Calculated properties

Task: estimate the DFT-HSE06 result for Rb6Cl2IBr3 (C2) (remark: doubtful: it includes the strain energy of another functional's geometry).
Answer: energy of mixing from Rb3ClBr2 and Rb3ClI2 in the Immm structure 3.318 meV/atom